| compound | symmetry | system | theory | remark | highest Γ-point phonon frequency [cm^-1] |
|---|---|---|---|---|---|
| VW | Fd-3m | +1.5% biaxial strain in the (111) plane, other dimensions held | hybrid DFT (HSE06) | without LO-TO splitting | 288 |